First-principles data

Task: estimate the rev-vdW-DF2//r2SCAN+rVV10 result for the etch step *Ga + *OH + HBr(g) → *Ga-Br + H2O(g) (HBr turning OH into H2O; once the site has reacted with 1 HBr) on bare β-Ga2O3(010) (1.37 nm² cell) (remark: not checked against measurements; the surface is metastable, as it has a lower form).
Answer: adsorption energy before reaction (negative if bound) -0.58 eV, reaction energy (from the separated reactants to the separated products) -0.10 eV and reaction energy (from the separated reactants to the adsorbed products, before desorption) -1.26 eV

Task: estimate the RPBE//r2SCAN+rVV10 result for the etch step Br2(g) → Br (on a further Ge) + Br (on the site's own Ge), with the surface's Ge-Ge and Ge-Ge (the named bond) parted (the first reaction of Br2 near the Ge-Ge back bond of (*Ge)2GeBr2; once the site has reacted with 1 HBr) on Ge(111) with one H bonded to every outermost Ge atom (1.25 nm² cell) (remark: not checked against measurements).
Answer: adsorption energy before reaction (negative if bound) 0.01 eV and reaction energy (from the separated reactants to the product) 0.21 eV

Task: estimate the r2SCAN+rVV10 result for the reaction Ga-N-H* + SiH2Cl2 → Ga-N-SiH2Cl* + HCl (next cycle's ligand exchange; following N-H* + GaMe3 → N-GaMe2* + CH4 and then N-GaMe2* + NH3 → N-GaMe(NH2)* + CH4 and then N-GaMe(NH2)* + NH3 → N-Ga(NH2)2* + CH4; the grafted Ga is bonded to one N and one NH2 of the surface) on β-Si3N4(0001) with 6.0 NH2 and 6.0 NH per nm² (1.50 nm² cell) (remark: not checked against measurements).
Answer: adsorption energy before reaction (negative if bound) -1.42 eV, reaction energy (from the separated reactants to the separated products) -0.06 eV, reaction energy (from the separated reactants to the separated products, at the best site found) -0.15 eV, reaction energy (from the separated reactants to the adsorbed products, before desorption) -1.21 eV and desorption energy of the gaseous product 1.15 eV

Q: What does r2SCAN+rVV10 give for the ligand transfer O* + MoF6 → O-MoF5* + F*, which hands F to a top Al atom (originally bonded to 3 O) on bare amorphous Al2O3 surface (1.11 nm² cell) (remark: not checked against measurements; a ligand has nearly transferred in the adsorbed state; one patch of a glass that a learned potential made)?
A: The adsorption energy before reaction (negative if bound) is -2.63 eV.

Q: What does r2SCAN+rVV10 give for the reaction NH3 → NH2* + H* (dissociative adsorption) on bare alpha-quartz SiO2 (0001) with bridging-oxygen (siloxane) termination (1.44 nm² cell) (remark: not checked against measurements)?
A: The adsorption energy before reaction (negative if bound) is -0.22 eV and the reaction energy (from the separated reactants to the product, at the best site found) is -0.27 eV.

Task: estimate the HSE06-D3(BJ)//r2SCAN+rVV10 result for the etch step (*Si)2SiBr2 + Cl(g) → (*Si)SiBr2Cl + *Si• (Cl• breaking the Si-Si back bond; once the site has reacted with 1 Br2) on Si(100)(2×1)-Br, one Br atop each dimer atom (1.18 nm² cell) (remark: not checked against measurements; includes the strain of a crowded layer; one ligand starts as a bridge to another atom; without the halogen atom's spin-orbit coupling).
Answer: adsorption energy before reaction (negative if bound) -0.47 eV

Q: What does HSE06-D3(BJ)//r2SCAN+rVV10 give for the reaction H2(g) → H* + H* (dissociative adsorption) at the two atoms of one dimer (bare As and bare As) on clean InAs(001)-β2(2×4) (the dimer is a top one, 2.96 nm² cell) (remark: not checked against measurements)?
A: The adsorption energy before reaction (negative if bound) is -0.13 eV and the reaction energy (from the separated reactants to the product) is 0.73 eV.

Task: estimate the ωB97M-V//r2SCAN+rVV10 result for the etch step PF3(g) → F (on 2 Zr) + PF2 (on 1 O and 1 Zr), with the surface's Zr-O parted (PF3 breaking its P-F bond) on clean m-ZrO2(001) (1.07 nm² cell) (remark: not checked against measurements; the surface is metastable, as it has a lower form).
Answer: adsorption energy before reaction (negative if bound) -0.81 eV and reaction energy (from the separated reactants to the product) -3.27 eV

Q: What does rev-vdW-DF2//r2SCAN+rVV10 give for the reaction Ti(NMe2)4 → Ti(NMe2)3* + NMe2* (dissociative adsorption) on bare Co(0001) facet (0.84 nm² cell) (remark: not checked against measurements)?
A: The adsorption energy before reaction (negative if bound) is -1.77 eV, the reaction energy (from the separated reactants to the product) is -1.68 eV and the reaction energy (from the separated reactants to the product, at the best site found) is -1.83 eV.

Task: estimate the rev-vdW-DF2//r2SCAN+rVV10 result for the etch step CH3F(g) → CH3 (near the surface, with no covalent bond to it) + F (on 2 Mo) (CH3F breaking its C-F bond) on single-layer MoS2 with 1 of every 16 top-layer S atoms removed (1.40 nm² cell) (remark: not checked against measurements).
Answer: adsorption energy before reaction (negative if bound) -0.22 eV and reaction energy (from the separated reactants to the product) 0.58 eV

Task: estimate the HSE06-D3(BJ)//r2SCAN+rVV10 result for the reaction SiH2(g) + CH3* → CH2(SiH3)* (insertion in a surface bond) at a surface Si atom on 3C-SiC(001)-2×1 with the rest of the surface covered by H (a neighbouring Si bears H, 1.52 nm² cell) (remark: not checked against measurements; a structure isn't fully relaxed).
Answer: adsorption energy before reaction (negative if bound) -0.46 eV and reaction energy (from the separated reactants to the product) -2.77 eV

Q: What does HSE06-D3(BJ)//r2SCAN+rVV10 give for the reaction Al(CH3)3(g) → Al(CH3)2* + CH3* (dissociative adsorption; Al(CH3)2 goes to the As atom and CH3 to the Ga atom) at two bonded surface atoms (bare Ga and bare As) on clean (111)A surface of GaAs with 2×2 reconstruction (1.66 nm² cell) (remark: not checked against measurements)?
A: The adsorption energy before reaction (negative if bound) is -1.04 eV and the reaction energy (from the separated reactants to the product) is -1.56 eV.

Task: estimate the HSE06-D3(BJ)//r2SCAN+rVV10 result for the reaction AlCl3(g) → AlCl2* + Cl* (dissociative adsorption; AlCl2 goes to the N atom and Cl to the In atom) at two top atoms that face each other across a trough (bare In and bare N) on clean InN(10-10) surface (1.61 nm² cell) (remark: not checked against measurements).
Answer: adsorption energy before reaction (negative if bound) -4.07 eV and reaction energy (from the separated reactants to the product) -4.15 eV

Task: estimate the rev-vdW-DF2//r2SCAN+rVV10 result for the etch step CH2F2(g) → CH2F (on 1 O and 1 Sn) + F (on 1 Sn) (CH2F2 breaking its C-F bond) on pristine rutile SnO2(110) (1.29 nm² cell) (remark: not checked against measurements; sensitive to the slab's thickness).
Answer: adsorption energy before reaction (negative if bound) -0.72 eV and reaction energy (from the separated reactants to the product) -2.04 eV

Task: estimate the HSE06-D3(BJ)//r2SCAN+rVV10 result for the etch step (*GeH)(*Si)2Si(OH) + H2O(g) → (*GeH)(*Si)Si(OH)2 + *SiH (H2O breaking the Si-Si back bond) on Si0.5Ge0.5(100), with OH on each dimer's Si and H on its Ge, on alternate sides of the row (at a site where one Si atom starts bonded to O at 1.66, Si at 2.35, Si at 2.37, Ge at 2.47 Å, 1.22 nm² cell) (remark: not checked against measurements; one random arrangement of the alloy).
Answer: adsorption energy before reaction (negative if bound) -0.62 eV, reaction energy (from the separated reactants to the product) -0.42 eV and reaction energy (from the separated reactants to the product, at the best site found) -0.48 eV

Q: What does r2SCAN+rVV10 give for the reaction SiH2Cl2(g) → SiH2Cl* + Cl* (dissociative adsorption) at the two atoms of one dimer (bare Ge and bare Ge) on otherwise H-covered Ge0.875Sn0.125(001)-2×1, strained to the lattice of Ge (−1.9%) (2.56 nm² cell) (remark: not checked against measurements; one random arrangement of the alloy)?
A: The adsorption energy before reaction (negative if bound) is -0.44 eV and the reaction energy (from the separated reactants to the product) is -1.56 eV.

Task: estimate the ωB97M-V//r2SCAN+rVV10 result for the ligand transfer F* + GaCl3 → Cl* + GaFCl2, which hands Cl to a top In atom (originally bonded to 3 O and 3 F) on fluorinated bixbyite In2O3(111), with 3.4 F per nm² (1.78 nm² cell) (remark: not checked against measurements; the reagent may bind far more strongly at the surface's O).
Answer: adsorption energy before reaction (negative if bound) -2.16 eV

Task: estimate the RPBE//r2SCAN+rVV10 result for the reaction Ga(CH3)3(g) + H* → Ga(CH3)2* + CH4(g) (exchange with a surface group; the two bonds swap partners) at a surface Sn atom next to Ge on H-covered Ge(001)-2×1 (2.56 nm² cell) (remark: not checked against measurements).
Answer: adsorption energy before reaction (negative if bound) 0.34 eV, reaction energy (from the separated reactants to the separated products) -0.91 eV, reaction energy (from the separated reactants to the adsorbed products, before desorption) -0.86 eV and desorption energy of the gaseous product -0.06 eV

Task: estimate the RPBE//r2SCAN+rVV10 result for the etch step SF4(g) → F (on 1 Zn) + SF3 (on 1 S and 1 Zn) (SF4 breaking its S-F bond) on bare zinc-blende ZnS(110) (1.22 nm² cell) (remark: not checked against measurements).
Answer: adsorption energy before reaction (negative if bound) 0.06 eV and reaction energy (from the separated reactants to the product) 0.67 eV

Q: What does RPBE//r2SCAN+rVV10 give for the reaction PH3(g) → PH2* + H* (dissociative adsorption) at two bonded surface atoms (bare C and bare C) on otherwise H-passivated C(110) diamond surface (1.07 nm² cell) (remark: not checked against measurements)?
A: The adsorption energy before reaction (negative if bound) is 0.09 eV and the reaction energy (from the separated reactants to the product) is -1.47 eV.

Q: What does rev-vdW-DF2//r2SCAN+rVV10 give for the etch step CF4(g) → CF3 (on 1 O and 1 Ti) + F (on 1 Ti), with the surface's Ti-O parted (CF4 breaking its C-F bond) on bare anatase TiO2(001) (1.28 nm² cell) (remark: not checked against measurements; the surface is metastable, as it has a lower form)?
A: The adsorption energy before reaction (negative if bound) is -0.14 eV and the reaction energy (from the separated reactants to the product) is -2.36 eV.

Task: estimate the HSE06-D3(BJ)//r2SCAN+rVV10 result for the reaction O-H* + Zr(NMe2)4 → O-Zr(NMe2)3* + HNMe2 (first ligand exchange) on hydroxylated monoclinic HfO2(001), with 7.6 bridging OH per nm² (1.06 nm² cell) (remark: not checked against measurements; crowded by its periodic images).
Answer: adsorption energy before reaction (negative if bound) -2.60 eV

Task: estimate the r2SCAN+rVV10 result for the ligand transfer F* + HBr → Br* + HF, which hands Br to a top Hf atom (originally bonded to 6 F) on HfF4(100) (1.52 nm² cell) (remark: not checked against measurements).
Answer: adsorption energy before reaction (negative if bound) -0.70 eV, reaction energy (from the separated reactants to the separated products) 0.24 eV, reaction energy (from the separated reactants to the adsorbed products, before desorption) -0.32 eV and desorption energy of the gaseous product 0.56 eV

Task: estimate the rev-vdW-DF2//r2SCAN+rVV10 result for the reaction O-Ta(NMe2)4* + H2O → O-Ta(NMe2)3(OH)* + HNMe2 (co-reactant's ligand exchange; following O-H* + Ta(NMe2)5 → O-Ta(NMe2)4* + HNMe2; the grafted Ta is bonded to one O of the surface) on hydroxylated hexagonal La2O3(0001), with 10.0 OH per nm² (1.20 nm² cell) (remark: not checked against measurements).
Answer: adsorption energy before reaction (negative if bound) -0.79 eV, reaction energy (from the separated reactants to the separated products) -0.46 eV, reaction energy (from the separated reactants to the separated products, at the best site found) -1.14 eV, reaction energy (from the separated reactants to the adsorbed products, before desorption) -0.94 eV and desorption energy of the gaseous product 0.47 eV